{"formula": "Ir2Rh7", "sg": "No. 162", "xc": "r²SCAN", "nearest neighbours (Rh–Ir) [Å]": 2.69, "nearest neighbours (Rh–Rh) [Å]": 2.69}